4-cation-layer rutile (P42/mnm) SnO₂(110) slab in vacuum, 2 by 1 cell, each surface having taken up 4 HF for every 43 Å² by LDA on r2SCAN+rVV10 geometries (remark: not checked against measurements; some molecules are loosely bound and turn easily; sensitive to the arrangement of H) -> abs. face-to-face vacuum-level offset 0.00 eV
freestanding (010)-oriented film of θ-phase Al₂O₃ (C2/m, 10 cation layers thick), top and bottom surfaces each with 3 HF added per 64 Å², Miller indices of the 11.8 × 2.9 × 5.6 Å cell by r2SCAN on r2SCAN+rVV10 geometries (remark: not checked against measurements; sensitive to the arrangement of H) -> abs. face-to-face vacuum-level offset 0.00 eV
4-cation-layer (0001) free-standing slab of La₂O₃ in the hexagonal P-3m1 phase, 2×2 slab supercell, top and bottom each binding 3 HCl per 53 Å² cell, (hkl) in the 3.9 × 3.9 × 6.1 Å setting by LDA on r2SCAN+rVV10 geometries (remark: not checked against measurements; the film left that phase as it relaxed, and what it became depends on the search; the phase may yet survive in DFT; sensitive to the arrangement of H) -> abs. face-to-face vacuum-level offset 0.09 eV
10-cation-layer α-Ga₂O₃(101̄0) slab (corundum, R3̄c) in vacuum, top and bottom surfaces each with 3 HF added per 67 Å², Miller indices of the 5.0 × 5.0 × 13.4 Å cell by r2SCAN+rVV10 (remark: not checked against measurements; sensitive to the arrangement of H) -> abs. face-to-face vacuum-level offset 0.00 eV